Calculated properties

Compound	Symmetry	Theory	Result
CeTh3O8	R-3m	r2SCAN	highest principal lattice thermal conductivity (LTC) at room temperature from an r2SCAN phonon BTE calculation 10.47 W/mK
Cr3Si-type Nb3Sb	-	the bands' velocities (r²SCAN, with PBEsol's spin-orbit correction)	Drude plasma frequency calculated with r2SCAN 2.28 eV